DFT results

Q: What does DFT-r2SCAN give for HfZrMo2 (space group Fm-3m) (on the lattice of HfTaMo2) (remark: doubtful)?
A: The phonon-limited resistivity at 300 K is 33.2 μΩ cm.

Task: estimate the DFT-PBEsol result for trigonal Zr2HfC2N (space group P-3m1) (constrained to the Zr2NbC2N lattice).
Answer: phonon-limited resistivity at 300 K 9.7 μΩ cm

Q: What does DFT-PBEsol give for tetragonal CaHf2Ir2 intermetallic (space group I4/mmm)?
A: The phonon-limited resistivity at 300 K is 28.0 μΩ cm.

Task: estimate the DFT-PBEsol result for L10 PdCd.
Answer: phonon-limited resistivity at 300 K 3.1 μΩ cm

Task: estimate the DFT-PBEsol result for orthorhombic silver copper oxide AgCuO2 (space group Pmmm).
Answer: phonon-limited resistivity at 300 K 48.9 μΩ cm

Q: What does DFT-r2SCAN give for tetragonal TaZn2 intermetallic (space group I4/mmm)?
A: The phonon-limited resistivity at 300 K is 9.7 μΩ cm.

Q: What does DFT-r2SCAN give for ZrInZn2 (space group P4/mmm)?
A: The phonon-limited resistivity at 300 K is 14.8 μΩ cm.

Task: estimate the DFT-r2SCAN result for hexagonal RuAl4 intermetallic (space group P-6m2).
Answer: phonon-limited resistivity at 300 K 7.2 μΩ cm

Q: What does DFT-PBEsol give for hexagonal Hf4Al3 intermetallic (space group P6/mmm) (remark: doubtful: two programs disagree under PBEsol)?
A: The phonon-limited resistivity at 300 K is 22.4 μΩ cm.

Q: What does DFT-PBEsol give for Zr3NbGa2C2 (space group P3m1)?
A: The phonon-limited resistivity at 300 K is 41.4 μΩ cm.

Task: estimate the DFT-PBEsol result for tetragonal TaTiSi2As2 (space group P4mm) (constrained to the TaVSi2As2 lattice).
Answer: phonon-limited resistivity at 300 K 20.1 μΩ cm

Task: estimate the DFT-r2SCAN result for trigonal Y2ZnGa3 intermetallic (space group P3m1).
Answer: phonon-limited resistivity at 300 K 87.4 μΩ cm

Q: What does DFT-PBEsol give for orthorhombic TiMoAgAl intermetallic (space group Pmmm)?
A: The phonon-limited resistivity at 300 K is 21.4 μΩ cm.

Task: estimate the DFT-r2SCAN result for tetragonal barium nickel germanide BaNiGe (space group P4/nmm).
Answer: phonon-limited resistivity at 300 K 40.6 μΩ cm

Task: estimate the DFT-PBEsol result for Ti6AuPd (space group Pm-3).
Answer: phonon-limited resistivity at 300 K 46.2 μΩ cm

Task: estimate the DFT-PBEsol result for hexagonal VP (vanadium phosphide) (space group P6_3/mmc) (from an initial WZ structure) (remark: doubtful: two programs disagree under PBEsol).
Answer: phonon-limited resistivity at 300 K 35.3 μΩ cm

Task: estimate the DFT-PBEsol result for tetragonal Sr2AgZn intermetallic (space group P4/mmm).
Answer: phonon-limited resistivity at 300 K 23.5 μΩ cm

Q: What does DFT-r2SCAN give for orthorhombic tantalum titanium silicide TaTiSi (space group Fmmm) (constrained to the HfTiSi lattice)?
A: The phonon-limited resistivity at 300 K is 42.9 μΩ cm.

Task: estimate the DFT-r2SCAN result for hexagonal V4AlC2P (space group P-6m2).
Answer: phonon-limited resistivity at 300 K 19.6 μΩ cm

Task: estimate the DFT-r2SCAN result for hexagonal Ti4C2SSe (space group P-6m2).
Answer: phonon-limited resistivity at 300 K 20.2 μΩ cm

Task: estimate the DFT-PBEsol result for rhombohedral Sc4Ir2Cu intermetallic (space group R-3m).
Answer: phonon-limited resistivity at 300 K 21.3 μΩ cm

Task: estimate the DFT-r2SCAN result for tetragonal Ta4GeSi (space group I422).
Answer: phonon-limited resistivity at 300 K 44.5 μΩ cm

Q: What does DFT-r2SCAN give for cubic SrPd4In intermetallic (space group F-43m)?
A: The phonon-limited resistivity at 300 K is 43.4 μΩ cm.

Task: estimate the DFT-PBEsol result for tetragonal LaNiAl3 intermetallic (space group I4mm).
Answer: phonon-limited resistivity at 300 K 24.9 μΩ cm

Q: What does DFT-r2SCAN give for orthorhombic WRu2Ag intermetallic (space group Ama2)?
A: The phonon-limited resistivity at 300 K is 46.5 μΩ cm.

Q: What does DFT-r2SCAN give for NbPt2Zn3 (space group P4/mmm) (on the lattice of NbNi2Zn3)?
A: The phonon-limited resistivity at 300 K is 8.0 μΩ cm.

Task: estimate the DFT-PBEsol result for rhombohedral Hf2TaCN (space group R3m) (constrained to the Hf2ZrCN lattice).
Answer: phonon-limited resistivity at 300 K 44.0 μΩ cm

Task: estimate the DFT-PBEsol result for orthorhombic Nb3CN2 (space group Ima2).
Answer: phonon-limited resistivity at 300 K 30.5 μΩ cm

Task: estimate the DFT-r2SCAN result for tetragonal HfCdZn intermetallic (space group P4/nmm).
Answer: phonon-limited resistivity at 300 K 33.9 μΩ cm

Task: estimate the DFT-r2SCAN result for orthorhombic CdLaY intermetallic (space group Cmcm).
Answer: phonon-limited resistivity at 300 K 81.5 μΩ cm

Q: What does DFT-r2SCAN give for Y2Al2Se (space group R-3m) (on the lattice of Y2Ga2Se)?
A: The phonon-limited resistivity at 300 K is 36.6 μΩ cm.

Q: What does DFT-PBEsol give for delta-AuSn (uniaxial [11-20] strain of -0.5%) (remark: doubtful: the k-mesh, or the interpolation on it, may be too coarse)?
A: The phonon-limited resistivity at 300 K is 10.8 μΩ cm.
When unstrained AuSn (P63/mmc) is measured, the resistivity is 8 μΩ cm (298 K).